Relaxed structures from a DFT study of F2 adsorbed on bare GaAs(110)

They can include metastable forms and reference structures, such as a clean host or a free molecule. Learned potentials proposed many of the starting structures, and made any amorphous part.

A slab (As30F2Ga30), relaxed in r2SCAN+rVV10 with the first 24 atoms held:
62
Lattice="11.9803 0 0 0 11.2952 0 0 0 25" pbc="T T F"
As 1.997 1.584 5
As 5.99 1.583 5.001
As 9.984 1.584 5
As 1.997 7.231 5
As 5.99 7.231 5
As 9.984 7.231 5
Ga 0 0.397 5.671
Ga 3.993 0.396 5.671
Ga 7.987 0.396 5.671
Ga 0 6.044 5.671
Ga 3.993 6.044 5.671
Ga 7.987 6.044 5.671
Ga 1.996 2.787 7.159
Ga 5.99 2.787 7.159
Ga 9.984 2.787 7.159
As 0 4.211 7.239
As 3.993 4.21 7.239
As 7.987 4.21 7.239
Ga 1.997 8.434 7.158
Ga 5.99 8.434 7.159
Ga 9.984 8.434 7.158
As 0 9.858 7.238
As 3.994 9.858 7.238
As 7.987 9.858 7.238
Ga 3.98 0.005 9.242
Ga 7.99 0.023 9.238
As 1.982 1.436 9.24
As 10.018 1.414 9.24
Ga 3.949 5.637 9.213
Ga 0.01 5.653 9.229
Ga 7.997 5.655 9.217
As 5.976 7.046 9.184
As 1.992 7.092 9.208
As 9.988 7.081 9.238
As 5.974 1.461 9.256
Ga 0.03 11.222 9.29
Ga 5.998 8.517 11.135
As 7.979 4.2 11.201
As 3.966 9.848 11.229
As 8.022 9.866 11.228
Ga 1.983 2.801 11.31
Ga 5.935 2.834 11.344
Ga 10.006 2.783 11.301
As 3.934 4.305 11.258
As 11.976 4.26 11.253
Ga 10.018 8.428 11.316
As 0.121 9.728 11.296
Ga 2.129 8.17 11.453
Ga 0.034 0.346 12.778
Ga 4.001 0.397 12.787
Ga 7.985 0.415 12.787
Ga 8.098 5.985 12.794
Ga 3.411 6.147 12.808
Ga 11.94 5.975 12.983
As 5.834 6.958 13.054
As 10.015 1.556 13.44
As 2 1.581 13.457
As 5.987 1.598 13.471
As 9.947 7.275 13.528
As 1.769 6.9 14.353
F 5.975 8.158 14.351
F 1.47 5.874 15.802
